According to hybrid DFT (HSE06), the N(C)–As(Si) complex in 4H-SiC (most stable geometry for each charge state) (remark: the pair may not be bound; not checked against measurements) has a ΔE^f (q = +2, E_F = E_v, hydrostatic, ΔV/V_0 = -1.5%) of -5 meV, a ΔE^f (q = +2, E_F = E_v, hydrostatic, ΔV/V_0 = +1.5%) of 7 meV, a change in defect formation energy at -2% biaxial strain in the (001) plane for charge state +2, with the Fermi level at the VBM of 157 meV, a change in defect formation energy at +2% biaxial strain in the (001) plane for charge state +2, with the Fermi level at the VBM of 183 meV, a strain-induced shift in formation energy for the lowest-energy defect orientation, uniaxial stress along [100], -1% strain, q = +2, E_F = E_VBM of 132 meV and a strain-induced shift in formation energy for the lowest-energy defect orientation, uniaxial stress along [100], +1% strain, q = +2, E_F = E_VBM of 71 meV.
According to DFT (r2SCAN), Zn interstitial in a-Ru50Ti50 (starting positions at the largest voids, after relaxation, mean over sites) (remark: a learned potential made the glass) has a QTAIM charge of Zn at the equilibrium position of -0.32 e, a V_Bader(Zn) at the energy minimum of 14.0 Å³, a magnetic moment on Zn at its relaxed site of 0 μ_B and a nearest-neighbor distance of Zn in the relaxed structure of 2.51 angstrom.
At the optB88-vdW//rev-vdW-DF2 level, cyclo[C(CH3)CH2CH2CH2CH] adsorbed on Hf/N-terminated HfN(100) (remark: the same calculation in rev-vdW-DF2 missed its lab check) shows a chemisorption or physisorption energy (negative if bound) of -1.25 eV and an E_f (vs. CH4(g), H2(g)) of 4.00 eV.
At the optB86b-vdW on r²SCAN geometries level, vacancy-assisted lithium migration in TiSi2 [#63] (substituting for Si, with an Si vacancy partner, cell setting a < c < b) (remark: the same calculation in r2SCAN missed its lab check) shows a diffusion activation energy at constant vacancy concentration of 0.79 eV.
According to r²SCAN+rVV10, tetragonal (P42/nmc) Hf0.5Zr0.5O2 with N on 3.12% of the anion sites and compensating vacancies on 1.56% of the O sites (clamped to the polar phase's (001) plane at -2% biaxial strain, in its own lowest orientation, one quasi-random Hf16Zr16O61N2 cell) (remark: this method missed its lab check; the tetragonal cell is distorted, and is tetragonal only on average) has an average low-frequency dielectric constant at constant strain of 38.0, a clamped out-of-plane static dielectric constant with the c axis lying in the film plane of 55.1, a smallest principal value of ε_r^S (static) of 19.5, an ε_2^S (static, ε_1^S ≤ ε_2^S ≤ ε_3^S, principal values) of 38.9 and a highest principal static k value at fixed strain of 55.7.
At the hybrid DFT (HSE06) level, an N dangling bond (backed by three Ga) with Se in place of the N near the interface of Al2O3 on Al0.25Ga0.75N(0001) (1.2 Å into the Al0.25Ga0.75N from interface 2, the N face, (000-1), of Al0.25Ga0.75N against Al2O3) (remark: one site in one model; shallow levels aren't counted) shows a stable charge from the valence band maximum to the conduction band minimum of Al0.25Ga0.75N of 0.00 e.
According to PBEsol ΔSCF on r²SCAN+rVV10 geometries, an O atom (in C2H8NOTi; bonded to H and Ti) of the adsorbed product of the step (O)2Ti(NMe2)2* + H2O → (O)2Ti(NMe2)(OH)* + HNMe2 (earlier: Ti(NMe2)4 binds at O-H and loses NMe2 as HNMe2, then the grafted group loses NMe2 as HNMe2 to another O-H) on hydroxyl-covered anatase TiO2(001) with a terminal OH density of 4.7 × 10¹⁴ cm⁻² (adsorption density 0.78 nm⁻²) (remark: its lab check passed, but had no case like this; the real surface's full reconstruction is left out; one NMe2 had taken a further hydrogen beforehand, which the equation doesn't show; the product may have lower forms) has an O 1s core ionization energy (relative to the vacuum level of the surface with no adsorbate, calibrated using one experimental peak) of 537.54 eV and an O 1s core-level shift with respect to the substrate line of 1.85 eV.
According to DFT (r2SCAN), an In atom (bonded to 6 O; to 5 O without the defect; 3.69 Å from the defect) at an O vacancy holding one H (charge +1; as H on metal; the missing O was bonded to 4 In; nearest metals In at 2.2 Å, In at 2.3 Å, In at 2.3 Å, In at 2.4 Å and In at 3.6 Å) in a-InGaO (In:Ga = 3:1) (remark: not checked against measurements; a learned potential made the glass; without the cell's charged background, about 0.2 eV higher per unit of positive charge; with the core hole its sign may differ) has an initial-state In 1s core-level binding energy shift relative to the In average in the defect-free film of 0.21 eV and an In 1s binding energy shift without final-state effects, relative to the same atom in the absence of the defect of -0.17 eV.
At the hybrid DFT (HSE06) level, Rh(Zr) in polar orthorhombic ZrO2 (remark: a further charge may be stable) shows a q_min (lowest stable charge state) of -5 e.
According to r²SCAN with HSE06 band edges, Rh(Hf) in ordered Hf0.5Zr0.5O2 [#65] (under the most favourable growth conditions for the dopant, Δμ_Rh = -0.32 eV and Δμ_Hf = -8.85 eV relative to the elemental phases) (remark: the host itself is unstable; the chemical potentials are unsure; not checked against measurements) has a formation energy at the VBM for charge state +2 of -0.80 eV, a formation energy at the VBM for charge state +1 of -0.19 eV, a formation energy at the VBM for charge state 0 of 1.08 eV, a formation energy at the VBM for charge state -1 of 2.97 eV, a formation energy at the VBM for charge state -2 of 6.86 eV and a formation energy at the VBM for charge state -3 of 11.09 eV.
According to PBEsol on HSE06 geometries, the Zn(Al)–Hf(Al) complex in α-Al2O3 [#167] (charge -1, spin 1/2, about C1 symmetry, nucleus: Zn with 6 O at 1.91 to 2.25 Å, part of the defect, 2.82 Å from the atom with the most spin) (remark: the isotropic part lacks core polarization) has an isotropic hyperfine coupling constant of ⁶⁷Zn of 23.9 MHz and a ⁶⁷Zn anisotropic hyperfine constant b (A∥ = a + 2b) of 0.47 MHz.
At the DFT-PBEsol level, Rh35Ti65 (amorphous) (generated by melt quenching) (remark: a learned potential made the glass) shows an electronic density of states at the Fermi energy of 1.1 states/(eV atom).
According to optB88-vdW//rev-vdW-DF2, the reaction Mo(CH2CHCH2)Cp(CO)2* → Mo(CH2CHCH2)(CO)2* + (Cp)* on Mo(321) precovered with 10.8 O per nm² (in-plane cell area 1.67 nm²) (remark: the same calculation in rev-vdW-DF2 missed its lab check on clean surfaces' barriers; an adsorbed state may be short-lived; it may split as it lands; the barrier may be far too high, as the path may not begin at the reactant's lowest pose; the layer rearranges into a higher form than its reference, and a lower one may exist; the path may rise further; only an estimate, as no saddle converged) has an energy barrier for the surface reaction from the adsorbed initial state of 1.43 eV.
At the BEEF-vdW on rescaled rev-vdW-DF2 geometries level, atomic F on the stepped Rh(211) surface (1.4 F atoms/nm², most stable site) (remark: the same calculation in rev-vdW-DF2 missed its lab check on pure metals) shows a ΔE_ads(F) referenced to HF(g) − ½ H2(g), exothermic negative of -0.46 eV.
At the HSE06 on r²SCAN geometries level, a Zn atom (neighbours O at 1.84, 1.87 and 1.92 Å; nearest metal Zn at 2.98 Å; 2.12 Å from the defect) at an O vacancy (charge +2; the missing O was bonded to 4 Zn; nearest metals Zn at 1.9 Å, Zn at 2.1 Å, Zn at 2.4 Å, Zn at 3.0 Å and Zn at 3.3 Å) in a-GaZnO (Ga:Zn = 1:2) (remark: such values missed their lab check; a learned potential made the glass) shows a C_Q (e²qQ/h) of ⁶⁷Zn of 56.3 MHz and an EFG asymmetry parameter η of 0.53.
At the LAK on r²SCAN geometries level, α-Ga2O3 (R-3c) doped with In on 3.12% of the Ga sites (1.3×10²¹ cm⁻³) (periodically repeated neutral dopants, lattice constants fixed at the undoped r2SCAN values, no SOC) (remark: not checked against measurements) shows a valence band edge shift due to doping (lowest split component) of -0.067 eV, a spectral weight of the lowest VBM-derived level of 16 %, a ΔE on doping of the 2nd-lowest split VBM level of 0.020 eV and a second-lowest-sublevel spectral weight of the split valence band edge E_v of 77 %.